α-SnSe (Pnma)
functional: MS2
calculated energy band gap: 0.61 eV
measured: band gap 0.9 eV (Pnma, indirect)